Calculated properties

According to r²SCAN, tetragonal CsCuO [I4/mmm] has a heat of formation of -1.07 eV/atom.
At the r²SCAN+rVV10 level, tetragonal Cs₂PtO₄ [I4/mmm] shows a heat of formation of -0.93 eV/atom.
According to optB86b-vdW, tetragonal RbReO₄ [I-42m] has a heat of formation of -1.98 eV/atom. Measurements on RbReO4 (I41/a) find a formation enthalpy of -1102.9 kJ/mol (298 K).
According to HSE, monoclinic Lu₂ThS₄ [P2/m] has a heat of formation of -2.13 eV/atom.
According to r²SCAN, tetragonal Li₂MoSiO₅ [P4/nmm] (NM calculation) has a heat of formation of -2.35 eV/atom.
According to r²SCAN+U, NaCr2O4 [Pnma] has a heat of formation of -2.22 eV/atom.
According to r²SCAN, cubic Fe₆GaSn [Fm-3m] has a heat of formation of 0.01 eV/atom.
At the GGA-PBE level, trigonal Li₂ScCu₂Al [P3m1] (NM calculation) shows a heat of formation of -0.23 eV/atom.
According to r²SCAN, cubic NdRh₆PbB₂ [Fm-3m] has a heat of formation of -0.47 eV/atom.
At the r²SCAN+rVV10 level, Cr2GeS4 [P2/m] shows a heat of formation of -0.77 eV/atom.
At the r²SCAN+U level, hexagonal RbCrO₂ [P6₃/mmc] shows a heat of formation of -2.01 eV/atom.
According to r²SCAN, orthorhombic NaScTi₂O₆ [Pmc2₁] has a heat of formation of -3.28 eV/atom.
At the r²SCAN+rVV10 level, tetragonal Hg₄MnTe₅ [I-4] shows a heat of formation of -0.23 eV/atom.
At the r²SCAN level, tetragonal Fe₄Rh [I4/m] shows a heat of formation of -0.12 eV/atom.
According to r²SCAN, Pt2CuB2 [P63/mmc] has a heat of formation of -0.03 eV/atom.
At the r²SCAN level, orthorhombic Zr₃Nb₂GaAl₃ [Cmcm] shows a heat of formation of -0.46 eV/atom.
At the r²SCAN+D4 level, monoclinic AuTeCl [P2₁/m] shows a heat of formation of -0.34 eV/atom.
According to r²SCAN, orthorhombic VFe₄B₈ [Immm] has a heat of formation of -0.25 eV/atom.
At the r²SCAN+U level, hexagonal FrFeF₄ [P-62m] shows a heat of formation of -2.81 eV/atom.
At the GGA-PBEsol level, orthorhombic UMoB₄ [Cmmm] shows a heat of formation of -0.54 eV/atom.
At the r²SCAN level, tetragonal CsMgBi [P4/nmm] shows a heat of formation of -0.63 eV/atom.
At the r²SCAN level, MgPdAu [Pnma] shows a heat of formation of -0.57 eV/atom.
According to r²SCAN, tetragonal Zn₂SnGeN₄ [P-42m] has a heat of formation of -0.17 eV/atom.
According to r²SCAN, FePtBe2 [I4/mmm] has a heat of formation of -0.43 eV/atom.
According to GGA-PBE, NiAsS [Pca21] has a heat of formation of -0.33 eV/atom.
At the r²SCAN level, rhombohedral PbSc₂Se₄ [R-3m] shows a heat of formation of -1.51 eV/atom.
At the GGA-PBE level, Ti2SF [P-6m2] shows a heat of formation of -1.53 eV/atom.
At the r²SCAN level, hexagonal Cs₃AuO [P6₃/mmc] shows a heat of formation of -0.85 eV/atom.
At the r²SCAN+U level, orthorhombic GaVO₄ [C222₁] shows a heat of formation of -2.22 eV/atom.
At the r²SCAN+D4 level, (N3S4)(Br3) [Cmcm] shows a heat of formation of 0.30 eV/atom.
At the GGA-PBE level, monoclinic Na₂Cr₂O₇ [C2] shows a heat of formation of -1.87 eV/atom. Measurements on Na2Cr2O7 (P-1) find a formation enthalpy of -465.9 kcal/mol (298 K).
According to r²SCAN, orthorhombic LaMnN₂ [Pmmn] has a heat of formation of -1.15 eV/atom.